Simulation summary

Calculations on the wet-chemical oxidation of the Si-Ge bond in SiGe (SiH<sub>2</sub>(OH)-GeH<sub>3</sub> cluster) by F⁻-containing aqueous H<sub>2</sub>O<sub>2</sub> (microsolvated by 3 additional waters, 1 M etchant with its components preassociated, oxidation via a stepwise route) with PBE0-D3(BJ)/SMD//B3LYP-D4 (remark: this method missed its lab check; ωB97M-V's barriers for Ge and SiGe are far above those from measured etch rates) yield an activation free energy at 25 °C (largest rise from the reactants or any earlier minimum) of 52.1 kJ/mol and a lg(k/s⁻¹) per bond from Eyring theory at 25 °C and c(preassociated etchant) = 1 mol/L of 3.7.

Calculations on the band of the Si-O stretch of OH bonded to Hf and Si (one mode per cell) at the reacting site before the step O-HfBr3* + NH3 → O-HfBr2(NH2)* + HBr (earlier: HfBr4 binds at O-H and loses Br as HBr) on Q³ α-cristobalite SiO<sub>2</sub>(101) surface (4.9 SiOH nm⁻²) (A<sub>cell</sub> = 1.6 nm²) with PBEsol (remark: not checked against measurements; less sure, as it couples to atoms that were held) yield an infrared intensity I<sub>⊥</sub> (per cell, field perpendicular to the surface plane) of 44 km/mol.

Calculations on a Ti atom (bonded to 4 Br, and to O of the surface) of intact adsorbed TiBr4 on Si(100)-(2×1) with every dimer capped by one OH and one H, the OH groups aligned on one side of the row (areal coverage of 0.85 per square nanometer) with PBEsol ΔSCF on r²SCAN+rVV10 geometries (remark: its lab check passed, but had no case like this; the surface is metastable, as it has a lower form; its calibration, in a metal, may not carry over; less sure, as electrons probably drifted into a level that the hole pulls down; less sure for a transition metal in a compound) yield a Ti 2p3/2 BE (vs. E<sub>vac</sub> of the adsorbate-free surface, one-point calibration to experiment) of 461.04 eV.

With DD-PBE0 on HSE06 geometries, we obtain for boron replacing carbon next to sulfur replacing carbon in 4H-silicon carbide (4H polytype, charge 0, spin 1/2, on the hexagonal site of C and the quasi-cubic site of C, about C1 symmetry, nucleus: S with 4 Si at 2.16 to 2.28 Å, part of the defect, 2.28 Å from the atom with the most spin) (remark: probably depends on the cell's size; the isotropic part lacks core polarization) a ³³S hfcc a<sub>iso</sub> of 51.9 MHz and an anisotropic ³³S hyperfine parameter b (A∥ = a + 2b) of 1.64 MHz.

With transition-state theory with Eckart tunneling on ωB97M-V//ωB97X-D3(BJ), we obtain for the gas-phase protolysis Rh(Me-amd)(CO)2 + PH3 → Rh(PH2)(CO)2 + HMe-amd (HMe-amd: N,N'-dimethylacetamidine, Me-amd: N,N'-dimethylacetamidinate) (remark: this method missed its lab check on rates) a log10 of the reaction efficiency k/k<sub>coll</sub> at 100 °C in the high-pressure limit of -10.6, a log10 of the reaction efficiency k/k<sub>coll</sub> at 200 °C in the high-pressure limit of -9.3, a log10 of the reaction efficiency k/k<sub>coll</sub> at 300 °C in the high-pressure limit of -8.5 and a log10 of the reaction efficiency k/k<sub>coll</sub> at 400 °C in the high-pressure limit of -7.9.

With ωB97M-V/C-PCM//B3LYP-D4, we obtain for the aqueous cleavage of the Si-O bond of Si(OSiH3)3-OH (a cluster model of SiO2) by H2F3⁻ (3 further explicit waters, etchant at 1 mol/L, associative path) (remark: this method missed its lab check) a ΔG<sub>RC</sub> relative to isolated reactants (T = 25 °C) of 27.7 kJ/mol.

With rev-vdW-DF2 on r²SCAN+rVV10 geometries, we obtain for one triplet O2 molecule in amorphous-phase Sc<sub>2</sub>O<sub>3</sub> (site of lowest insertion energy in one supercell, nearest atom of the unperturbed glass 1.09 Å from its center, tightest contact O–Sc 2.15 Å) (remark: not checked against measurements; a learned potential made the glass; bonds of the glass change; the search can miss sites where the gas takes an electron or reacts; the gas is partly an ion, which semilocal DFT favours; some of the gas's spin passes to the glass) an insertion energy (from the gas phase, negative when bound) of 1.76 eV.

Calculations on sulfur replacing oxygen next to a gallium vacancy in monoclinic gallium(III) oxide (CN(Ga site) = 4 O at 1.84 Å on average, CN(O site) = 3 Ga at 1.87 Å on average, total moment 1 μ_B in the 0 charge state and 0 μ_B in the -1 charge state) with DD-r²SCAN (remark: the same atoms are lower as another defect; such values missed their lab check) yield an energy released on relaxing charge state 0 from the equilibrium geometry of charge state -1 to its own of 1.28 eV, a dimensionless Huang–Rhys coupling constant S for the defect relaxing in charge state 0 from its charge -1 geometry of 41, an effective phonon energy ħΩ in charge state 0, along the 0/-1 configuration coordinate of 26 meV, an energy released on relaxing charge state -1 from the equilibrium geometry of charge state 0 to its own of 1.40 eV, a dimensionless Huang–Rhys coupling constant S for the defect relaxing in charge state -1 from its charge 0 geometry of 42 and an effective phonon energy ħΩ in charge state -1, along the 0/-1 configuration coordinate of 29 meV.

Calculations on the gas-phase reaction between Ir(hfac)(CO)2 and AlCl3 that forms IrCl(CO)2 and Al(hfac)Cl2 (hfac: hexafluoroacetylacetonate) with r²SCAN-D4//ωB97X-D3(BJ) (remark: not checked against measurements) yield a singlet TS enthalpy at 298 K with respect to the isolated reactants (step 2 of 2) of -62.6 kJ/mol.

Calculations on a single platinum adatom at an A-type step, with its square microfacet, on Pd(111) with PBEsol (remark: the same calculation in r2SCAN+rVV10 missed its lab check on barriers; the adatom is metastable, as it's lower once it enters or rearranges the surface) yield an activation energy for adatom hopping on the upper terrace of 0.154 eV, a diffusion barrier for hopping along the lower step edge of 0.684 eV, a barrier for adatom descent by rolling over the step edge, from the upper-edge site of 0.737 eV, an Ehrlich–Schwoebel barrier for hopping (step-descent saddle energy minus terrace saddle energy) of 0.491 eV, a step-descent barrier by exchange, from the upper step edge of 0.246 eV and an E<sub>ES</sub> (exchange), descent saddle relative to terrace saddle of -0.001 eV.

Calculations on a Ga atom (bonded to 5 O; 2.95 Å from the defect) at interstitial H (charge -1; as H on metal; nearest metals Ga at 1.6 Å, Zn at 2.2 Å, Zn at 2.8 Å, Ga at 2.9 Å and Ga at 3.0 Å) in amorphous oxide of Ga and Zn in the atomic ratio 5:1 with r2SCAN (remark: not checked against measurements; a learned potential made the glass; usually not the lowest form at this charge; without the cell's charged background, about 0.2 eV higher per unit of positive charge; with the core hole its sign may differ) yield an initial-state Ga 1s binding energy relative to the average for gallium in the defect-free film of -0.08 eV and an initial-state contribution to the Ga 1s binding energy shift, referenced to the same atom with no defect present of 0.05 eV.

With PBEsol on HSE06 geometries, we obtain for Ti on Al's site next to interstitial H in wurtzite AlN (P63mc) (charge -2, spin 1, about Cs symmetry, nucleus: Al with 4 N at 1.80 to 1.91 Å, 3.15 Å from the atom with the most spin, mean of 2 alike) an e²qQ/h of ²⁷Al of -5.90 MHz and an atomic spin population (Voronoi partitioning) of 0.014 electrons.